First-principles data

Crystal  System  Method  Remark  Result
reaction Rh(cod)(Cp)* + O* → Rh(Cp)* + cyclo[CH(O)CH2CH2CHCHCH2CH2CH]* on Rh(111) precovered with 5.1 O per nm²  1.57 nm² cell, cod: 1,5-cyclooctadiene  rev-vdW-DF2  this method missed its lab check on clean surfaces' barriers; the barrier may be too high, as the path starts above the reactants' lowest state; only an estimate, as no saddle converged  activation barrier from the separately adsorbed reactants 3.09 eV
O diffusion along the coincidence interface of Mo(110) with N-terminated wurtzite AlN(000-1)  periodic interface cell with 6:5 surface cells, 19.5° between the lattices, AlN strain 1.4% × -0.6%  RPBE  the same calculation in r2SCAN missed its lab check; an idealized interface  activation energy including any defect formation (along [-111]) 2.16 eV; activation energy including any defect formation (along [1-12]) 2.16 eV
amorphous In-Ga-Zn oxide (In:Ga:Zn = 5:1:3)  O atom (bonded to 3 In and 1 Zn; 3.61 Å from the defect) at an O vacancy (charge +2; the missing O was bonded to 1 In and 3 Zn; nearest metals Zn at 2.2 Å, In at 2.2 Å, Zn at 2.3 Å, Zn at 2.3 Å and In at 2.8 Å)  LAK on r²SCAN geometries  such values missed their lab check; a learned potential made the glass  quadrupole coupling C_Q of ¹⁷O 2.10 MHz
O interstitial defect in the vicinity of the monoclinic HfO₂(001)/a-SiO₂ interface  5.1 Å into the monoclinic HfO2 from interface 2, bonded to 3 Hf + 1 O at charge +2, bonded to 3 Hf at charge -2  HISS  one site in one model; the defect moves or rebonds away from this site; not converged with the cell's size; the same calculation in HSE06 missed its lab check  effective correlation energy U (charge +1) -0.73 eV
CdTe (F-43m) at a substitutional In doping level of 9.0×10²⁰ cm⁻³ (Cd-site dopant fraction x = 6.25%)  periodically arranged neutral dopants, cell fixed to the undoped r2SCAN+rVV10 one  r²SCAN  not checked against measurements  mean linear lattice strain if the cell were freed 0.413 %; linear lattice strain per dopant density 4.58 Å³; theoretical change in the band gap from the dopants' lattice strain alone -0.040 eV
rhombohedral aluminium fluoride  substitutional vanadium impurity at the Al site  HSE  -  distance from the V atom to its nearest neighbour, F (charge +2) 1.76 Å; displacement of the V atom from the lattice site (charge +2) 0.00 Å; distance from the V atom to its nearest neighbour, F (charge +1) 1.81 Å; displacement of the V atom from the lattice site (charge +1) 0.00 Å; distance from the V atom to its nearest neighbour, F (charge 0) 1.91 Å; displacement of the V atom from the lattice site (charge 0) 0.00 Å
•Si(Si)_3 with added SH near the interface between HfO₂ and Si(001)  0.7 Å deep in Si, interface 2, bottom Si(001)/HfO₂ interface  r²SCAN  one site in one model; the passivant also bonds to other atoms; its depth differs with its charge; this method missed its lab check  S-H bond length (charge state 0) 1.351 Å; harmonic S-H stretch wavenumber (charge state 0) 2601 cm-1; anharmonic S-H stretch wavenumber (charge state 0) 2495 cm-1; harmonic S-D stretch wavenumber (charge state 0) 1867 cm-1; anharmonic S-D stretch wavenumber (charge state 0) 1813 cm-1
gaseous ZnMe2(OMe2)  name: (dimethyl ether)dimethylzinc  binary-encounter-Bethe (BEB) theory on G0W0 levels//ωB97X-D3(BJ)  this method missed its lab check  peak total electron-impact ionization cross section 17.7 Å²